Computed values

Au3Ag4 [No. 71], under uniaxial strain of +2.25% in the [100] direction, other dimensions fixed / SevenNet-l3i5 (machine-learned potential) / strain energy Es 3.718 meV atom⁻¹ / σ (uniaxial, tension positive) 2.786 GPa
La2AsN [No. 123], uniaxial [110] strain of +2.4% / GGA-PBEsol / strain energy Es 6.809 meV atom⁻¹ / σ (uniaxial, tension positive) 3.730 GPa
LaPdCuZn [No. 160], biaxial ε∥ = -1.5%, (0001) plane / PET-OMat-S (machine-learned potential) / strain energy Es 3.887 meV atom⁻¹ / average in-plane stress (σxx + σyy)/2 (tensile > 0) -2.100 GPa
In4AlN4As [No. 160], uniaxial [0001] strain of -2.4% / r²SCAN (remark: doubtful) / strain energy Es 6.438 meV atom⁻¹
wurtzite ZnS [No. 186], +3% biaxial strain in (11-20), no Poisson relaxation / CHGNet 0.3.0 (machine-learned potential) / strain energy Es 17.31 meV atom⁻¹ / average in-plane stress (σxx + σyy)/2 (tensile > 0) 4.480 GPa
SnTe2 [No. 205], biaxial ε∥ = +3%, (111) plane / HSE / strain energy Es 4.032 meV atom⁻¹ / average in-plane stress (σxx + σyy)/2 (tensile > 0) 0.646 GPa
Cr4ZrSe8 [No. 164], biaxial ε∥ = +2.25%, (0001) plane / SevenNet-0 (machine-learned potential) / strain energy Es 6.939 meV atom⁻¹ / average in-plane stress (σxx + σyy)/2 (tensile > 0) 2.277 GPa
CaFe2Si2 [I4/mmm], -3% uniaxial strain along [001] / HSE (remark: doubtful) / strain energy Es -182.2 meV atom⁻¹ / σ (uniaxial, tension positive) -8.943 GPa
Nb, +3.6% shear deformation between [110] and [001] / MS1 (remark: doubtful: the k-mesh, or the interpolation on it, may be too coarse) / strain energy Es 1.394 meV atom⁻¹ / shear stress 0.559 GPa
CsUO3Br [No. 11], uniaxial [010] strain of +1% / GGA-PBEsol / strain energy Es 0.592 meV atom⁻¹ / σ (uniaxial, tension positive) 0.809 GPa
ordered Cd0.5Hg0.5Te0.75S0.25 [No. 1], uniaxial [001] strain of -2% / GGA-PBEsol (remark: doubtful: it relaxed to a cell whose proportions differ from the given one's by over 8%) / strain energy Es 0.905 meV atom⁻¹ / σ (uniaxial, tension positive) -0.430 GPa
C14 TiCr2, -3% biaxial strain in (0001), no Poisson relaxation / PET-OMat-S (machine-learned potential) / strain energy Es 35.06 meV atom⁻¹ / average in-plane stress (σxx + σyy)/2 (tensile > 0) -15.19 GPa
ordered HfTe0.25Se0.75 [No. 5], biaxial ε∥ = -0.8%, (010) plane / SCAN+rVV10 / strain energy Es 1.940 meV atom⁻¹ / average in-plane stress (σxx + σyy)/2 (tensile > 0) -1.988 GPa
Li2SiO3 [No. 36], uniaxial [010] strain of +1.2% / rigid-ion Morse (force field) / strain energy Es 0.449 meV atom⁻¹ / σ (uniaxial, tension positive) 1.206 GPa
ordered Cd0.2Zn0.8Se0.2Te0.8 [No. 8], +1.2% shear deformation between [0001] and [1-100] / SevenNet-l3i5 (machine-learned potential) / strain energy Es 0.207 meV atom⁻¹ / shear stress 0.186 GPa
Bi4STe5 [Cm], +2.25% shear strain between [010] and [001] / rev-vdW-DF2 / strain energy Es 1.313 meV atom⁻¹ / shear stress 0.559 GPa
CrB [Cmcm], +4.5% shear strain between [001] and [100] / PET-OMat-S (machine-learned potential) / strain energy Es 13.91 meV atom⁻¹ / shear stress 11.93 GPa
K3BiAs6Se12 [No. 147], under uniaxial strain of +2% in the [1-100] direction, other dimensions fixed / r²SCAN / strain energy Es 1.202 meV atom⁻¹ / σ (uniaxial, tension positive) 0.689 GPa
Ni6CuAgGa4 [No. 139], biaxial ε∥ = +2%, (100) plane / PET-MAD-S 1.6 (machine-learned potential) / strain energy Es 7.716 meV atom⁻¹ / average in-plane stress (σxx + σyy)/2 (tensile > 0) 4.900 GPa
Ag4Sn [No. 12], biaxial ε∥ = +1.2%, (100) plane / MACE-MPA-0 (machine-learned potential) (remark: doubtful) / strain energy Es 0.937 meV atom⁻¹ / average in-plane stress (σxx + σyy)/2 (tensile > 0) 0.624 GPa
Ni8N [No. 225], under uniaxial strain of +1.5% in the [001] direction, other dimensions fixed / GGA-PBEsol / strain energy Es 2.173 meV atom⁻¹ / σ (uniaxial, tension positive) 4.444 GPa
SrFeBi2O6 [No. 146], uniaxial [0001] strain of +1% / PET-OMat-S (machine-learned potential) / strain energy Es 0.459 meV atom⁻¹ / σ (uniaxial, tension positive) 0.913 GPa
Cs2YScSe4 [P-3m1], +3.6% biaxial strain in the (11-20) plane, other dimensions held / GGA-PBEsol / strain energy Es 21.14 meV atom⁻¹ / average in-plane stress (σxx + σyy)/2 (tensile > 0) 2.968 GPa
PbBi2Te2Se2 [P2/m], +3% uniaxial strain along [100] / GFN1-xTB (tight binding) / strain energy Es 2.659 meV atom⁻¹ / σ (uniaxial, tension positive) 1.032 GPa
TiNi4Al5 [P4/mmm], -1% biaxial strain in the (001) plane / SevenNet-0 (machine-learned potential) / strain energy Es 0.772 meV atom⁻¹ / average in-plane stress (σxx + σyy)/2 (tensile > 0) -0.945 GPa
chalcopyrite CuGaS2 [No. 122], under uniaxial strain of +1.5% in the [100] direction, other dimensions fixed / PET-OMat-S (machine-learned potential) / strain energy Es 1.395 meV atom⁻¹ / σ (uniaxial, tension positive) 1.541 GPa
Ba2PtO2F2 [I4/mmm], -3.6% biaxial strain in the (110) plane / r²SCAN (remark: doubtful) / strain energy Es 22.93 meV atom⁻¹
θ-Al2Cu [No. 140], biaxial ε∥ = -2.4%, (100) plane / EAM (force field) / strain energy Es 12.80 meV atom⁻¹ / average in-plane stress (σxx + σyy)/2 (tensile > 0) -5.804 GPa
chalcopyrite CdSnP2 [No. 122], biaxial ε∥ = +1.5%, (001) plane / r²SCAN / strain energy Es 2.767 meV atom⁻¹ / average in-plane stress (σxx + σyy)/2 (tensile > 0) 1.196 GPa
magnetite (Fe3O4), +3% shear deformation between [110] and [001] / SevenNet-0 (machine-learned potential) / strain energy Es -1.789 meV atom⁻¹ / shear stress 1.045 GPa
hexagonal-diamond Ge [P63/mmc], +4.5% shear strain between [0001] and [1-100] / GFN1-xTB (tight binding) / strain energy Es 4.149 meV atom⁻¹ / shear stress 1.219 GPa
ordered In0.4Ga0.6P [No. 8], under uniaxial strain of +2.4% in the [010] direction, other dimensions fixed / GFN1-xTB (tight binding) / strain energy Es 4.956 meV atom⁻¹ / σ (uniaxial, tension positive) 2.755 GPa